Simulation summary

* SnGe2Si (I-42d): r²SCAN ωLO,max 391 cm⁻¹
* rhombohedral ErOF: r²SCAN ωLO,max 592 cm⁻¹
* Ba2CoSi2O7 (P-421m, tetragonal): r2SCAN+U and HSE06 ωLO,max 1050 cm⁻¹
* NbSb3(PO4)6 (R3, rhombohedral): r²SCAN ωLO,max 1243 cm⁻¹
* NaTmS2 (R-3m, rhombohedral): r²SCAN ωLO,max 314 cm⁻¹
* SO3 (P21/c, monoclinic): r2SCAN and r2SCAN+rVV10 ωLO,max 1532 cm⁻¹
* Mn2PtS6 (C2/m, monoclinic): r2SCAN+rVV10 and HSE06 ωLO,max 377 cm⁻¹
* Sr6YRh(BO3)6 (R-3, rhombohedral): r²SCAN ωLO,max 1349 cm⁻¹
* YBi(BO3)2 (R-3): r²SCAN ωLO,max 1345 cm⁻¹
* CaU(PO4)2 (Pnma): r2SCAN+U and HSE06 ωLO,max 1170 cm⁻¹
* Sr2NdSbO6 (P21/c): r²SCAN ωLO,max 693 cm⁻¹
* BiInS (C2/m): r2SCAN and r2SCAN+rVV10 ωLO,max 273 cm⁻¹
* Cu3TaTe3Se (R3m, rhombohedral): r2SCAN and r2SCAN+rVV10 ωLO,max 272 cm⁻¹
* CaVF5 (C2/c, monoclinic): r2SCAN+U and HSE06 ωLO,max 706 cm⁻¹
* Mg4B6O12Se (I-43m, cubic): r²SCAN ωLO,max 1145 cm⁻¹
* Na4TiO4 (P-1, triclinic): r²SCAN ωLO,max 811 cm⁻¹
* Sr3Cu2O4F2 (I4/mmm, tetragonal): r2SCAN and HSE06 ωLO,max 664 cm⁻¹
* Mg3ZnO4 (Pmmm): r²SCAN ωLO,max 687 cm⁻¹
* BaZnOTe (P63mc, hexagonal): r2SCAN and r2SCAN+rVV10 ωLO,max 578 cm⁻¹
* BaBeSiO4 (Cm, monoclinic): r²SCAN ωLO,max 1064 cm⁻¹
* ZnNi3O7 (R-3, rhombohedral): r2SCAN+U ωLO,max 725 cm⁻¹
* Y3Si6N11 (P4bm, tetragonal): r²SCAN ωLO,max 1214 cm⁻¹
* Lu2MoO6 (C2/c, monoclinic): r²SCAN ωLO,max 880 cm⁻¹
* YBO2Te (Cmc21): r²SCAN ωLO,max 1566 cm⁻¹